DFT results

MACE-MPA-0 (machine-learned potential) predicts that Al₅La₃O₁₄Sn [P321] has a volume per atom of 13.0 Å^3/atom.
HSE03 predicts that UReB3 [P63/mmc] has a DOS near EF (about ±0.4 eV) of 0.445 states/eV per atom.
OFR2 predicts that a neutral vacant tin site (Va_Sn) in Pt₃S₄Se₄Sn [P3m1] (48-atom cell, from the pure elements) (remark: doubtful: it includes the strain energy of another functional's geometry) has an E_f of 5.15 eV.
r2SCAN gives the (10-10) surface of Mg2RuGa [P63/mmc] (11.2 Å film) a DOS near EF (about ±0.2 eV) of 0.623 states/eV per atom.